When the reaction SiH3N(CH3)2* → N(CH3)2* + SiH3* on Si-terminated TaSi2(10-12) precovered with 7.9 CH3O per nm² (1.53 nm² cell) is calculated with harmonic transition-state theory on optB88-vdW//rev-vdW-DF2 (remark: the same calculation in rev-vdW-DF2 missed its lab check on clean surfaces' barriers; the surface itself rearranges; the layer rearranges into a lower form than its reference; an adsorbed state may be short-lived; it may split as it lands; the layer has a lower arrangement that the search missed; counts from the reactant's rearranged layer; the top may be too high, as its layer is in a higher form than the reactant's; the search may have missed a lower arrangement of the layer; may include a further rebuilding of the surface; only an estimate, as no saddle converged; may be too fast, as any rise to the separated fragments isn't counted), the 200 °C forward rate constant, log10(k/s⁻¹) is -7.6, the 300 °C forward rate constant, log10(k/s⁻¹) is -4.7 and the 400 °C forward rate constant, log10(k/s⁻¹) is -2.6. We ran harmonic transition-state theory on r2SCAN+rVV10//rev-vdW-DF2 on the dissociation step SiH3N(CH3)2(a) → N(CH3)2(a) + SiH3(a) on the Si-terminated Mo3Si(110) slab with extra Si preadsorbed at an areal density of 8.9 nm⁻² (1.35 nm² of surface per periodic cell) (remark: the same calculation in rev-vdW-DF2 missed its lab check on clean surfaces' barriers; may be too fast, as any rise to the separated fragments isn't counted) and found that its 200 °C forward rate constant, log10(k/s⁻¹) is 11.3, its 300 °C forward rate constant, log10(k/s⁻¹) is 11.5, its 400 °C forward rate constant, log10(k/s⁻¹) is 11.7 and its common logarithm of the reaction probability per molecule striking the surface from the gas at 300 °C is 0.0. When the surface reaction Nb(CH3)3Cl2* + H* ⟶ Nb(CH3)2Cl2* + CH4* over Si-terminated NbSi2(10-12) with 9.8 nm⁻² of preadsorbed H (1.53 nm² of surface per periodic cell) is calculated with harmonic transition-state theory on optB88-vdW//rev-vdW-DF2 (remark: the same calculation in rev-vdW-DF2 missed its lab check on clean surfaces' barriers; the layer rearranges into a higher form than its reference, and a lower one may exist; may be too fast, as any rise to the separated fragments isn't counted), the log10 of the forward reaction rate per site in s⁻¹ at unit coverages and 200 °C is 8.7, the log10 of the forward reaction rate per site in s⁻¹ at unit coverages and 300 °C is 9.6 and the log10 of the forward reaction rate per site in s⁻¹ at unit coverages and 400 °C is 10.2. When the reaction MoI2* + H* → MoI* + HI* on Mo(111) is calculated with harmonic transition-state theory on r2SCAN+rVV10//rev-vdW-DF2 (remark: the same calculation in rev-vdW-DF2 missed its lab check on barriers), the log10 of the forward reaction rate per site in s⁻¹ at unit coverages and 200 °C is -16.0, the log10 of the forward reaction rate per site in s⁻¹ at unit coverages and 300 °C is -10.9, the log10 of the forward reaction rate per site in s⁻¹ at unit coverages and 400 °C is -7.3 and the common logarithm of the rate constant of the back reaction in s⁻¹ per site, at 300 °C and unit coverages is 12.0.